{"formula": "bare Pnma-NiSi(010) (shortest cell edge along b)", "case": "surface Ni atom (bonded to 4 Si, and to Mg of the adsorbate; level with the adsorbate-free surface's top heavy atom) beside reacted MgCp2 (split into C5H5Mg (on Ni) and C5H5 (on Ni and Si)), adsorption density 0.89 nm⁻²", "xc": "r2SCAN ΔSCF on r2SCAN+rVV10 geometries", "remark": "its lab check passed, but had no case like this; the thin slab distorts; the surface is metastable, as it has a lower form; its calibration, in a metal, may not carry over; other products may be lower", "nickel 2p3/2 electron binding energy below the Fermi level after calibration against a single experimental peak [eV]": 853.09}
{"formula": "bare NiAl(110)", "case": "surface Ni atom (bonded to H, 6 Al and 4 Ni; level with the adsorbate-free surface's top heavy atom) beside intact adsorbed SiHMe3, coverage 1.08 per nm²", "xc": "PBEsol ΔSCF on r2SCAN+rVV10 geometries", "remark": "its lab check passed, but had no case like this", "nickel 2p3/2 electron binding energy below the Fermi level after calibration against a single experimental peak [eV]": 852.67, "Ni 2p3/2 binding energy shift relative to the substrate peak [eV]": -0.20}